[DFT-HSE06] La₂MgGeO₆ (space group R3̄, #148): complexity factor of the electrons in HSE06 = 1.6, electron mass in HSE06, in the lightest direction = 1.16 mₑ, electron mass in HSE06, in the heaviest direction = 1.18 mₑ, least vertical distance from the electrons' band to the next, near its edge, in HSE06 = 0.02 eV, assured complexity factor of the electrons in HSE06 = 1.6, assured density-of-states mass of the electrons in HSE06 = 1.59 mₑ
[DFT-HSE06] ilmenite-type ZnGeO3 (space group R-3): complexity factor of the electrons in HSE06 = 1, electron mass in HSE06, in the lightest direction = 0.27 mₑ, electron mass in HSE06, in the heaviest direction = 0.28 mₑ, assured complexity factor of the electrons in HSE06 = 1, assured density-of-states mass of the electrons in HSE06 = 0.27 mₑ, least vertical distance from the electrons' band to the next, near its edge, in HSE06, up to 5 eV = 3.82 eV
[DFT-HSE06] AlGeO₃ (space group P3̄1m, #162): complexity factor of the electrons in HSE06 = 1, electron mass in HSE06, in the lightest direction = 0.35 mₑ, electron mass in HSE06, in the heaviest direction = 0.49 mₑ, least vertical distance from the electrons' band to the next, near its edge, in HSE06 = 2.15 eV, assured complexity factor of the electrons in HSE06 = 1, assured density-of-states mass of the electrons in HSE06 = 0.43 mₑ
[DFT-HSE06] ordered Sc₀.₅Al₀.₅N (space group Pna2₁, #33): complexity factor of the electrons in HSE06 = 2.4, electron mass in HSE06, in the lightest direction = 0.79 mₑ, electron mass in HSE06, in the heaviest direction = 2.28 mₑ, least vertical distance from the electrons' band to the next, near its edge, in HSE06 = 0.30 eV, assured complexity factor of the electrons in HSE06 = 2.4, assured density-of-states mass of the electrons in HSE06 = 2.36 mₑ
[DFT-HSE06] Zn3WN4 (space group Pmn21): complexity factor of the electrons in HSE06 = 1.1, electron mass in HSE06, in the lightest direction = 0.67 mₑ, electron mass in HSE06, in the heaviest direction = 1.41 mₑ, least vertical distance from the electrons' band to the next, near its edge, in HSE06 = 0.02 eV, assured complexity factor of the electrons in HSE06 = 1.1, assured density-of-states mass of the electrons in HSE06 = 0.93 mₑ
[DFT-HSE06] Zn(IO₃)₂ (zinc iodate) (space group P2₁, #4): complexity factor of the electrons in HSE06 = 2.4, electron mass in HSE06, in the lightest direction = 1.53 mₑ, electron mass in HSE06, in the heaviest direction = 3.11 mₑ, least vertical distance from the electrons' band to the next, near its edge, in HSE06 = 0.10 eV, assured complexity factor of the electrons in HSE06 = 1.5, assured density-of-states mass of the electrons in HSE06 = 2.69 mₑ